Formula & Space group & Case & observed & Method & Remark & Surface energy [J/m²] \\
\hline
YHOSe & P2$_1$/m & (100) surface, d$_{slab}$ = 10.3 Å & - & HISS & doubtful: it includes the strain energy of another functional's geometry & 0.5 \\
CoSi & Pnma & (100) surface, 10.6 Å film & - & r²SCAN & - & 2.8 \\
VGe$_2$ & P6$_2$22 & (11$\bar{2}$0) surface, d$_{slab}$ = 6.3 Å & - & MACE-MPA-0 (machine-learned potential) & - & 1.3 \\
ordered In$_{1.5}$Al$_{0.5}$NAs & Cm & (010) surface, d$_{slab}$ = 9.1 Å & - & r²SCAN & - & 0.3 \\
Ti$_2$N$_2$S & Cmc2$_1$ & (010) surface, d$_{slab}$ = 11.8 Å & - & optPBE-vdW & doubtful: it includes the strain energy of another functional's geometry & 1.3 \\
Co$_4$Pt$_3$Ni & Immm & (010) surface, d$_{slab}$ = 7.5 Å & - & GGA-PBEsol & - & 2.6 \\
ZrTi2Mn & P4/mmm & (110) surface, 6.4 Å film & - & HSEsol & doubtful: it includes the strain energy of another functional's geometry & 2.3 \\
Pd$_2$AsTe & P$\bar{6}$m2 & (11$\bar{2}$0) surface, d$_{slab}$ = 7.9 Å & - & optB86b-vdW & doubtful: it includes the strain energy of another functional's geometry & 0.8 \\
Mg2Au2Ag & P4/mbm & (100) surface, 11.2 Å film & - & PBEsol+D3(BJ) & doubtful: it includes the strain energy of another functional's geometry & 1.9 \\
TiPt$_2$Cu & I4/mmm & (100) surface, d$_{slab}$ = 7.8 Å & - & r²SCAN & - & 2.5 \\
Fe$_3$Pt$_4$Ni$_2$ & C2/m & (100) surface, d$_{slab}$ = 3.9 Å & - & AM05 & doubtful: it includes the strain energy of another functional's geometry & 2.6 \\
Mg2V2O7 & C2/m & (110) surface, 5.0 Å film & - & MS1 & doubtful: it includes the strain energy of another functional's geometry & 0.5 \\
Ca$_2$HfO$_4$ & Pbam & (100) surface, d$_{slab}$ = 8.5 Å & - & r²SCAN+SOC & - & 1.6 \\
Na2PtS2 & Immm & (010) surface, 13.2 Å film & - & r²SCAN+D3(BJ)-ATM & - & 0.6 \\
LiMgInO$_3$ & Imm2 & (010) surface, d$_{slab}$ = 6.4 Å & - & SevenNet-0+D3(BJ) (machine-learned potential) & - & 1.2 \\
TiVGe & I4/mmm & (001) surface, d$_{slab}$ = 20.8 Å & - & HSE & doubtful: it includes the strain energy of another functional's geometry & 1.8 \\
CoGa$_2$Al$_6$ & Immm & (001) surface, d$_{slab}$ = 12.4 Å & - & MACE-MPA-0 (machine-learned potential) & - & 0.8 \\
PtGaSi & P4/nmm & (100) surface, d$_{slab}$ = 10.3 Å & - & rev-vdW-DF2 & doubtful: it includes the strain energy of another functional's geometry & 1.3 \\
ZrO2 & Pca21 & (110) surface, 7.3 Å film & ZrO2 (amorphous): mean surface energy 0.5 J/m² (surface in air, drop solution calorimetry) & r²SCAN+D3(BJ)-ATM & - & 1.7 \\
MgRhPdZn & F$\bar{4}$3m & (110) surface, d$_{slab}$ = 6.4 Å & - & HSE & doubtful: it includes the strain energy of another functional's geometry & 1.5 \\
LaAuZnAs$_2$ & P3m1 & (11$\bar{2}$0) surface, d$_{slab}$ = 4.3 Å & - & HSE & doubtful: it includes the strain energy of another functional's geometry & 0.6 \\
Co$_3$Pd & I4/mmm & (100) surface, d$_{slab}$ = 5.4 Å & - & r²SCAN+rVV10 & - & 2.5 \\
Pt$_2$Pd$_2$Ni$_5$ & C2/m & (001) surface, d$_{slab}$ = 11.0 Å & - & AM05 & doubtful: it includes the strain energy of another functional's geometry & 2.2 \\
zincblende ZnTe & - & (110) surface, d$_{slab}$ = 8.6 Å & surface energy 0.56 J/m² ((110) face, fracture energy, fracture experiments) & r²SCAN & - & 0.3 \\
Sc$_2$GeS & R$\bar{3}$m & (10$\bar{1}$0) surface, d$_{slab}$ = 4.3 Å & - & HSE & doubtful: it includes the strain energy of another functional's geometry & 1.1 \\
orthorhombic YFeO3 & Pnma & (001) surface, 10.3 Å film & - & PET-OMat-S (machine-learned potential) & - & 1.2 \\
Pt$_3$AgCu$_8$ & C2/m & (001) surface, d$_{slab}$ = 6.4 Å & - & PET-OMat-S (machine-learned potential) & doubtful: the cells may differ in a second way, such as a distortion that only some of them made, so their differences needn't come from the stated change & 1.5 \\
Sc$_2$Pd$_4$ZnIn & R$\bar{3}$m & (10$\bar{1}$0) surface, d$_{slab}$ = 6.5 Å & - & HSE & doubtful: it includes the strain energy of another functional's geometry & 1.4 \\
Y$_3$RuGa$_3$Ge$_2$ & P$\bar{6}$2m & (10$\bar{1}$0) surface, d$_{slab}$ = 17.9 Å & - & PET-OMAD-S (machine-learned potential) & - & 1.2 \\
Rh2TbGe2(100) & I4/mmm & 8.2 Å slab & - & PBEsol+SOC & - & 1.8 \\
Ag2TbSi2(100) & I4/mmm & 4.1 Å slab & - & mBEEF & - & 1.2 \\
Ca2Mg3Zn & P63/mmc & (10-10) surface, 10.6 Å film & - & MACE-MPA-0 (machine-learned potential) & - & 0.6 \\